First-principles data

Sr2P2O2S3 in No. 12 by DFT-PBEsol (remark: without LO-TO splitting) -> top optical phonon 894 cm⁻¹
TlInSeCl6 in No. 82, uniaxial strain ∥ [001]: -2.4%, transverse dimensions constant by evGW@r2SCAN -> computed band gap 4.0 eV
ordered Ga0.75Al0.25P0.25As0.75 in No. 160, -2.4% isotropic strain within the (11-20) plane by DFT-PBEsol -> computed smallest direct gap 0.887 eV
Hf2PtPd in No. 65 by SCAN (remark: doubtful: it includes the strain energy of another functional's geometry) -> energy of formation -1.0 eV per atom